Computed values

compound  space group  case  functional  remark  ionisation energy [eV]
GdSI  Pmmn, No. 59  2D sheet, 2-layer slab  r2SCAN+D3(BJ)  -  6.8
Cd₃Zn₂S₂Te₃(100)  Imm2, No. 44  slab thickness = 4.3 Å  PBEsol  -  5.1
RbHS(100)  Cmcm, No. 63  slab thickness = 12.2 Å  HSE06  -  5.0
Mo₂S₂SeTe  -  P_Se center in a sheet, 1 out of 6  LDA  doubtful  5.1
CsTlTe(112̄0)  P3m1, No. 156  slab thickness = 9.9 Å  HSE06  -  3.8
ZrHgS₂(112̄0)  R3̄m, No. 166  slab thickness = 7.2 Å  r2SCAN  -  5.2
YSeF  P63/mmc  (11-20) surface, 9.9 Å film  PBEsol  -  6.3
Na2PtS2  Immm  (010) surface, 6.6 Å film  r2SCAN  -  4.8